{"compound": "the aqueous cleavage of the Ge-Ge bond of GeH2(GeH3)-GeH3 (a cluster model of germanium) by F⁻", "system": "no further explicit waters, etchant at 1 mol/L, direct path with no adduct", "method": "LC-ωPBE-D3(BJ)/SMD//B3LYP-D4", "remark": "this method missed its lab check; no saddle was found, so a constrained structure stands in for it; with so few waters the separated reactants lie too high, so the etchant seems too reactive", "Gibbs energy of the transition state relative to the separated reactants (Ge-F forms and Ge-Ge breaks, 25 °C) [kJ/mol]": 84.8}
{"compound": "oxidation by aqueous HO2⁻ of the Ge–Ge bond in germanium modeled as a GeH2(GeH3)–GeH3 cluster", "system": "4 additional explicit water molecules, 1 M etchant, single-step oxidation", "method": "ωB97M-V/SMD//B3LYP-D4", "remark": "this method missed its lab check; probably too high, as this functional overestimates saddles with a long O-O bond", "Gibbs energy barrier ΔG‡ from separated reactants, Ge-Ge and O-O rupture with 2 Ge-O bonds formed and H transfer, 25 °C [kJ mol⁻¹]": 123.4}